TiWCu (space group P4/nmm) | DFT (r2SCAN) | mass per unit volume 11.21 g/cc | energy above the lowest-energy combination of other phases -8 meV/atom | atomization energy per atom 5.64 eV per atom | total density of states (TDOS) at EF 0.51 per eV per atom
Pb2YSbO6 (space group C2/c) | r²SCAN+rVV10 | E_f -2.13 eV per atom
Zr₆Co₂N (space group P2₁/c, No. 14) | DFT (r2SCAN) | modulus of rigidity (G) 53 GPa | Young's modulus (Y) 139 GPa
SrAl₂S₄ (space group Cccm, No. 66) | r²SCAN+rVV10 | magnetization M 0.00 μB per atom
GaPO4 (space group I-4) | DFT-PBEsol | E_f -2.18 eV per atom; vs lab value: GaPO4 (trigonal, P3121): formation enthalpy -1413 kJ/mol, or -2.441 eV/atom
Ce2ThO6 (space group Immm), element: O | r²SCAN, initial state alone | mean initial-state O 1s core-level binding energy 526.29 eV | largest initial-state O 1s core-level shift between any two sites 0.05 eV
Y2SbTe (space group P4/mmm) | the Boltzmann equation for a metal (on r²SCAN's electron-phonon coupling, with PBEsol's spin-orbit correction) | electronic mean free path ℓ at T = 300 K 8.7 nm | ρph(300 K) 23.68 μΩ cm | line resistivity at 8 nm linewidth and 300 K (square cross-section, r2SCAN with any spin-orbit coupling correction) 35.3 μΩ cm | Drude relaxation time at 300 K (r2SCAN, with any spin-orbit correction) 10.7 fs | r2SCAN electrical resistivity anisotropy ratio (max/min, including any SOC correction) 1.13 | ρph(300 K) along the best-conducting direction (r2SCAN, SOC-corrected where applicable) 21.86 μΩ cm
Li₂BeI₄ (space group I4̄2m, No. 121) | r²SCAN+rVV10 | lattice thermal conductivity κa at 300 K from r2SCAN BTE calculations 0.86 W m⁻¹ K⁻¹ | b-axis lattice thermal conductivity at 300 K from the Boltzmann transport equation with r2SCAN 0.86 W m⁻¹ K⁻¹ | κL along c at 300 K (r2SCAN-BTE) 1.33 W m⁻¹ K⁻¹ | κ-weighted median phonon MFP (r2SCAN, BTE, 300 K) 11.2 nm | Tr(κL)/3 of the isotopically pure material at 300 K (BTE, r2SCAN functional) 1.02 W m⁻¹ K⁻¹ | 4-phonon to total scattering rate ratio for heat-carrying modes (phonon BTE, r2SCAN, 300 K) 20.7 %
PbSc2S4 (space group Pnma) | hybrid DFT (HSE06) | computed direct band gap 2.59 eV | computed band gap including spin-orbit coupling 2.19 eV | mass per unit volume 4.67 g/cc | energy above the lowest-energy combination of other phases -2 meV/atom; vs lab value: PbSc2S4 (orthorhombic): density 4.711 g/cm³ (X-ray density)
Ca5Ta4O15 (space group P-3c1) | Slack's formula on r²SCAN's elastic constants | κL (Slack, 300 K) 4.7 W m⁻¹ K⁻¹
TiVN (space group P4/nmm, No. 129) | DFT-PBEsol | ω_log 34.4 meV | λ × mean-squared phonon energy 501 meV²
ordered Ga₀.₇₅Al₀.₂₅N (space group Pm, No. 6) | G0W0@r²SCAN (with r²SCAN's spin-orbit coupling added) | computed spin-orbit-corrected G0W0 minimum direct gap 4.13 eV | computed ΔEg (direct minus fundamental, SOC-corrected G0W0) 0.00 eV
ZrPdSn (space group F4̄3m, No. 216) | r²SCAN+rVV10 with independent particles and HSE06's gap, where absorption reaches 1 per μm (remark: by direct transitions alone, 0.79 eV above the indirect gap) | photon energy at which the absorption coefficient reaches 1 μm⁻¹ 1.46 eV
Ti₃InC₄ (space group Pm3̄m, No. 221) | DFT (r2SCAN) | mass per unit volume 5.77 g/cc | energy above the lowest-energy combination of other phases 576 meV/atom | atomization energy per atom 6.02 eV per atom | total density of states (TDOS) at EF 0.24 per eV per atom
Sc4AsTe3 (space group Cmmm) | Ziman's formula (on r²SCAN's electron-phonon coupling, with PBEsol's spin-orbit correction) | temperature coefficient of the phonon-limited resistivity at 300 K (r2SCAN, with any spin-orbit correction) 0.360 % per K
trirutile CoSb₂O₆ | r²SCAN+U | E_f -1.64 eV per atom